DFT results

scalar-relativistic r2SCAN predicts that the argon–lanthanum neutral-atom pair in isolation (lowest-energy electronic solution found, interaction potential in units of the bare nucleus–nucleus Coulomb energy) (remark: not checked against measurements) has a screening function (0.25 Å apart) of 0.176, a screening function (0.3 Å apart) of 0.137, a screening function (0.35 Å apart) of 0.107, a screening function (0.4 Å apart) of 0.0863, a screening function (0.45 Å apart) of 0.0708 and a screening function (0.5 Å apart) of 0.0587. scalar-relativistic r2SCAN gives the sulfur–iron neutral-atom pair in isolation (lowest-energy electronic solution found, interaction potential in units of the bare nucleus–nucleus Coulomb energy) (remark: not checked against measurements) a screening function (0.5 Å apart) of 0.0686, a screening function (0.6 Å apart) of 0.0477, a screening function (0.7 Å apart) of 0.0325, a screening function (0.8 Å apart) of 0.0210, a screening function (0.9 Å apart) of 0.0138 and a screening function (1 Å apart) of 0.00931. scalar-relativistic r2SCAN gives the lithium–thallium neutral-atom pair in isolation (lowest-energy electronic solution found, interaction potential in units of the bare nucleus–nucleus Coulomb energy) (remark: not checked against measurements) a screening function (0.4 Å apart) of 0.0892, a screening function (0.45 Å apart) of 0.0725, a screening function (0.5 Å apart) of 0.0596 and a screening function (0.6 Å apart) of 0.0417. scalar-relativistic r2SCAN predicts that the cadmium–hafnium neutral-atom pair in isolation (lowest-energy electronic solution found, interaction potential in units of the bare nucleus–nucleus Coulomb energy) (remark: not checked against measurements; lacks spin-orbit coupling, which matters here) has a screening function (1.8 Å apart) of 0.000352, a screening function (2 Å apart) of 0.000178, a screening function (2.2 Å apart) of 8.23e-05, a screening function (2.4 Å apart) of 2.5e-05, a screening function (2.6 Å apart) of -4.71e-06 and a screening function (2.8 Å apart) of -1.82e-05. scalar-relativistic r2SCAN predicts that an isolated pair of neutral He and Cd atoms (lowest electronic state found, the interaction energy over the bare nuclei's repulsion) (remark: not checked against measurements) has a screening function (1.3 Å apart) of 0.00646, a screening function (1.4 Å apart) of 0.00491, a screening function (1.5 Å apart) of 0.00379, a screening function (1.6 Å apart) of 0.00296, a screening function (1.8 Å apart) of 0.00187 and a screening function (2 Å apart) of 0.00120. scalar-relativistic r2SCAN predicts that the aluminum–tin neutral-atom pair in isolation (lowest-energy electronic solution found, interaction potential in units of the bare nucleus–nucleus Coulomb energy) (remark: not checked against measurements) has a screening function (1.2 Å apart) of 0.00593, a screening function (1.3 Å apart) of 0.00433, a screening function (1.4 Å apart) of 0.00317, a screening function (1.5 Å apart) of 0.00228, a screening function (1.6 Å apart) of 0.00160 and a screening function (1.8 Å apart) of 0.000642. scalar-relativistic r2SCAN gives the krypton–lutetium neutral-atom pair in isolation (lowest-energy electronic solution found, interaction potential in units of the bare nucleus–nucleus Coulomb energy) (remark: not checked against measurements) a screening function (1.4 Å apart) of 0.00167, a screening function (1.5 Å apart) of 0.00124, a screening function (1.6 Å apart) of 0.000921, a screening function (1.8 Å apart) of 0.000508, a screening function (2 Å apart) of 0.000279 and a screening function (2.2 Å apart) of 0.000156. scalar-relativistic r2SCAN predicts that the rubidium–indium neutral-atom pair in isolation (lowest-energy electronic solution found, interaction potential in units of the bare nucleus–nucleus Coulomb energy) (remark: not checked against measurements) has a screening function (2.2 Å apart) of 0.000243, a screening function (2.4 Å apart) of 0.000118, a screening function (2.6 Å apart) of 4.2e-05, a screening function (2.8 Å apart) of -2.01e-06 and a screening function (3 Å apart) of -3.55e-05. scalar-relativistic r2SCAN predicts that the argon–niobium neutral-atom pair in isolation (lowest-energy electronic solution found, interaction potential in units of the bare nucleus–nucleus Coulomb energy) (remark: not checked against measurements) has a screening function (0.6 Å apart) of 0.0443, a screening function (0.7 Å apart) of 0.0321, a screening function (0.8 Å apart) of 0.0233, a screening function (0.9 Å apart) of 0.0167, a screening function (1 Å apart) of 0.0121 and a screening function (1.1 Å apart) of 0.00887. scalar-relativistic r2SCAN predicts that an isolated pair of neutral Mn and Ta atoms (lowest electronic state found, the interaction energy over the bare nuclei's repulsion) (remark: not checked against measurements; lacks spin-orbit coupling, which matters here) has a screening function (1.6 Å apart) of 2.61e-05, a screening function (1.8 Å apart) of -0.000114 and a screening function (2 Å apart) of -0.000157. scalar-relativistic r2SCAN gives an isolated pair of neutral Au and Pb atoms (lowest electronic state found, the interaction energy over the bare nuclei's repulsion) (remark: not checked against measurements; lacks spin-orbit coupling, which matters here) a screening function (1.2 Å apart) of 0.00216, a screening function (1.3 Å apart) of 0.00153, a screening function (1.4 Å apart) of 0.00106, a screening function (1.5 Å apart) of 0.000733, a screening function (1.6 Å apart) of 0.000488 and a screening function (1.8 Å apart) of 0.000188. scalar-relativistic r2SCAN gives an isolated pair of neutral Be and Tc atoms (lowest electronic state found, the interaction energy over the bare nuclei's repulsion) (remark: not checked against measurements) a screening function (0.35 Å apart) of 0.145, a screening function (0.4 Å apart) of 0.117, a screening function (0.45 Å apart) of 0.0946, a screening function (0.5 Å apart) of 0.0775 and a screening function (0.6 Å apart) of 0.0536. scalar-relativistic r2SCAN predicts that an isolated pair of neutral Ar and Cd atoms (lowest electronic state found, the interaction energy over the bare nuclei's repulsion) (remark: not checked against measurements) has a screening function (0.7 Å apart) of 0.0306, a screening function (0.8 Å apart) of 0.0209, a screening function (0.9 Å apart) of 0.0147, a screening function (1 Å apart) of 0.0106, a screening function (1.1 Å apart) of 0.00785 and a screening function (1.2 Å apart) of 0.00586. scalar-relativistic r2SCAN predicts that an isolated pair of neutral He and Cl atoms (lowest electronic state found, the interaction energy over the bare nuclei's repulsion) (remark: not checked against measurements) has a screening function (1.2 Å apart) of 0.0147, a screening function (1.3 Å apart) of 0.0113, a screening function (1.4 Å apart) of 0.00864, a screening function (1.5 Å apart) of 0.00652, a screening function (1.6 Å apart) of 0.00488 and a screening function (1.8 Å apart) of 0.00266. scalar-relativistic r2SCAN predicts that an isolated pair of neutral Rb and Te atoms (lowest electronic state found, the interaction energy over the bare nuclei's repulsion) (remark: not checked against measurements) has a screening function (0.7 Å apart) of 0.0246, a screening function (0.8 Å apart) of 0.0171, a screening function (0.9 Å apart) of 0.0121, a screening function (1 Å apart) of 0.00884, a screening function (1.1 Å apart) of 0.00660 and a screening function (1.2 Å apart) of 0.00499. scalar-relativistic r2SCAN predicts that the silicon–tungsten neutral-atom pair in isolation (lowest-energy electronic solution found, interaction potential in units of the bare nucleus–nucleus Coulomb energy) (remark: not checked against measurements) has a screening function (0.25 Å apart) of 0.162, a screening function (0.3 Å apart) of 0.124, a screening function (0.35 Å apart) of 0.0966, a screening function (0.4 Å apart) of 0.0768, a screening function (0.45 Å apart) of 0.0615 and a screening function (0.5 Å apart) of 0.0493. scalar-relativistic r2SCAN predicts that the calcium–rhodium neutral-atom pair in isolation (lowest-energy electronic solution found, interaction potential in units of the bare nucleus–nucleus Coulomb energy) (remark: not checked against measurements) has a screening function (1.2 Å apart) of 0.00366, a screening function (1.3 Å apart) of 0.00230, a screening function (1.4 Å apart) of 0.00134, a screening function (1.5 Å apart) of 0.000679, a screening function (1.6 Å apart) of 0.000238 and a screening function (1.8 Å apart) of -0.000212. scalar-relativistic r2SCAN predicts that an isolated pair of neutral O and Ag atoms (lowest electronic state found, the interaction energy over the bare nuclei's repulsion) (remark: not checked against measurements) has a screening function (1.8 Å apart) of -0.000653. scalar-relativistic r2SCAN gives the niobium–rhenium neutral-atom pair in isolation (lowest-energy electronic solution found, interaction potential in units of the bare nucleus–nucleus Coulomb energy) (remark: not checked against measurements; lacks spin-orbit coupling, which matters here) a screening function (1.8 Å apart) of -0.000128 and a screening function (2 Å apart) of -0.000195. scalar-relativistic r2SCAN predicts that an isolated pair of neutral Ge and Tc atoms (lowest electronic state found, the interaction energy over the bare nuclei's repulsion) (remark: not checked against measurements) has a screening function (0.7 Å apart) of 0.0221, a screening function (0.8 Å apart) of 0.0152 and a screening function (0.9 Å apart) of 0.0107. scalar-relativistic r2SCAN predicts that the iron–xenon neutral-atom pair in isolation (lowest-energy electronic solution found, interaction potential in units of the bare nucleus–nucleus Coulomb energy) (remark: not checked against measurements) has a screening function (2.2 Å apart) of 0.000144, a screening function (2.4 Å apart) of 7.01e-05, a screening function (2.6 Å apart) of 3.49e-05, a screening function (2.8 Å apart) of 1.73e-05, a screening function (3 Å apart) of 7.81e-06 and a screening function (3.25 Å apart) of 1.65e-06. scalar-relativistic r2SCAN gives an isolated pair of neutral Ca and Bi atoms (lowest electronic state found, the interaction energy over the bare nuclei's repulsion) (remark: not checked against measurements; lacks spin-orbit coupling, which matters here) a screening function (1.8 Å apart) of 0.000762, a screening function (2 Å apart) of 0.000362, a screening function (2.2 Å apart) of 0.000134, a screening function (2.4 Å apart) of -2.92e-06 and a screening function (2.6 Å apart) of -9.5e-05. scalar-relativistic r2SCAN predicts that the vanadium–barium neutral-atom pair in isolation (lowest-energy electronic solution found, interaction potential in units of the bare nucleus–nucleus Coulomb energy) (remark: not checked against measurements) has a screening function (0.3 Å apart) of 0.130, a screening function (0.35 Å apart) of 0.103, a screening function (0.4 Å apart) of 0.0828, a screening function (0.45 Å apart) of 0.0673, a screening function (0.5 Å apart) of 0.0541 and a screening function (0.6 Å apart) of 0.0351. scalar-relativistic r2SCAN predicts that the selenium–rhenium neutral-atom pair in isolation (lowest-energy electronic solution found, interaction potential in units of the bare nucleus–nucleus Coulomb energy) (remark: not checked against measurements) has a screening function (0.8 Å apart) of 0.0113 and a screening function (0.9 Å apart) of 0.00778. scalar-relativistic r2SCAN predicts that the manganese–antimony neutral-atom pair in isolation (lowest-energy electronic solution found, interaction potential in units of the bare nucleus–nucleus Coulomb energy) (remark: not checked against measurements) has a screening function (1.3 Å apart) of 0.00327, a screening function (1.4 Å apart) of 0.00227, a screening function (1.5 Å apart) of 0.00158, a screening function (1.6 Å apart) of 0.00108, a screening function (1.8 Å apart) of 0.000415 and a screening function (2 Å apart) of 5.76e-05. scalar-relativistic r2SCAN predicts that the gallium–selenium neutral-atom pair in isolation (lowest-energy electronic solution found, interaction potential in units of the bare nucleus–nucleus Coulomb energy) (remark: not checked against measurements) has a screening function (1.2 Å apart) of 0.00332, a screening function (1.3 Å apart) of 0.00222, a screening function (1.4 Å apart) of 0.00141, a screening function (1.5 Å apart) of 0.000809, a screening function (1.6 Å apart) of 0.000371 and a screening function (1.8 Å apart) of -0.000167. scalar-relativistic r2SCAN predicts that the nickel–lanthanum neutral-atom pair in isolation (lowest-energy electronic solution found, interaction potential in units of the bare nucleus–nucleus Coulomb energy) (remark: not checked against measurements; r2SCAN's free La atom has a configuration that isn't the lowest in CCSD(T)) has a screening function (1 Å apart) of 0.00606, a screening function (1.1 Å apart) of 0.00395, a screening function (1.2 Å apart) of 0.00255, a screening function (1.3 Å apart) of 0.00161, a screening function (1.4 Å apart) of 0.000958 and a screening function (1.5 Å apart) of 0.000506. scalar-relativistic r2SCAN gives the titanium–tantalum neutral-atom pair in isolation (lowest-energy electronic solution found, interaction potential in units of the bare nucleus–nucleus Coulomb energy) (remark: not checked against measurements) a screening function (0.3 Å apart) of 0.117, a screening function (0.35 Å apart) of 0.0909, a screening function (0.4 Å apart) of 0.0708, a screening function (0.45 Å apart) of 0.0555, a screening function (0.5 Å apart) of 0.0440 and a screening function (0.6 Å apart) of 0.0287. scalar-relativistic r2SCAN gives the hydrogen–calcium neutral-atom pair in isolation (lowest-energy electronic solution found, interaction potential in units of the bare nucleus–nucleus Coulomb energy) (remark: not checked against measurements) a screening function (0.6 Å apart) of 0.0878, a screening function (0.7 Å apart) of 0.0639, a screening function (0.8 Å apart) of 0.0472, a screening function (0.9 Å apart) of 0.0348, a screening function (1 Å apart) of 0.0249 and a screening function (1.1 Å apart) of 0.0167. scalar-relativistic r2SCAN predicts that an isolated neutral Ag–Ag atom pair (lowest-energy electronic solution found, interaction potential in units of the bare nucleus–nucleus Coulomb energy) (remark: not checked against measurements) has a screening function (1.4 Å apart) of 0.00192, a screening function (1.5 Å apart) of 0.00131, a screening function (1.6 Å apart) of 0.000863, a screening function (1.8 Å apart) of 0.000321, a screening function (2 Å apart) of 5.35e-05 and a screening function (2.2 Å apart) of -7.23e-05. scalar-relativistic r2SCAN gives an isolated pair of neutral Mg and Al atoms (lowest electronic state found, the interaction energy over the bare nuclei's repulsion) (remark: not checked against measurements) a screening function (2.4 Å apart) of -0.000175 and a screening function (2.6 Å apart) of -0.000552. scalar-relativistic r2SCAN gives the copper–mercury neutral-atom pair in isolation (lowest-energy electronic solution found, interaction potential in units of the bare nucleus–nucleus Coulomb energy) (remark: not checked against measurements) a screening function (0.8 Å apart) of 0.0115, a screening function (0.9 Å apart) of 0.00797, a screening function (1 Å apart) of 0.00558, a screening function (1.1 Å apart) of 0.00393, a screening function (1.2 Å apart) of 0.00275 and a screening function (1.3 Å apart) of 0.00191.